Simulation summary

crystal & space group & functional & reflectance at a wavelength of 450 nm [%] & reflectance at a wavelength of 550 nm [%] & reflectance at a wavelength of 633 nm [%] & reflectance at a wavelength of 650 nm [%] \\
\hline
PdAu3Ga2 & C2/m & r2SCAN & 58 & 68 & 72 & 73 \\
TiPt7Si2 & I4/mmm & r2SCAN & 57 & 59 & 60 & 60 \\